formula & symmetry & case & theory & result \\
\hline
Sc2V2O7 & Fd-3m & (311) surface & r2SCAN & E_surf 1.0 J/m² \\
GaTi4Ge2SbO16 & Pmma, orthorhombic & - & r2SCAN+rVV10 & cell volume per atom 10 A^3/atom \\
Nowotny–Juza LiZnN & - & neutral missing N atom, N-rich & r2SCAN & formation energy E_f 2.5 eV \\
TlBaHfTaO6 & F-43m, cubic & - & r2SCAN & mass per unit volume 9.50 g/cm3; E_coh per atom 6.60 eV/atom \\